{"formula": "bare Mo(110) versus hydroxylated monoclinic HfO2(-111), with 2.3 terminal OH and 2.3 bridging OH per nm²", "case": "initial uptake of Mo(CO)6 with no inhibitor, precursor partial pressure 10 Pa", "xc": "transition-state theory on optB88-vdW//r2SCAN+rVV10 (no better than guessing on published processes)", "remark": "r2SCAN+rVV10 missed its lab check on sticking probabilities; first steps on ideal surfaces, not a film's selectivity; the limits are for a further step that takes 1 s or no time; this approach missed its lab check on selectivity; uptake on Mo(110) may be too high", "lower limit of log10 of the uptake rate on Mo(110) over that on crystalline HfO2 (150 °C)": 3.4, "lower limit of log10 of the uptake rate on Mo(110) over that on crystalline HfO2 (250 °C)": 3.9, "lower limit of log10 of the uptake rate on Mo(110) over that on crystalline HfO2 (350 °C)": 4.2, "upper limit of log10 of the uptake rate on Mo(110) over that on crystalline HfO2 (150 °C)": 9.4, "upper limit of log10 of the uptake rate on Mo(110) over that on crystalline HfO2 (250 °C)": 8.9, "upper limit of log10 of the uptake rate on Mo(110) over that on crystalline HfO2 (350 °C)": 8.1}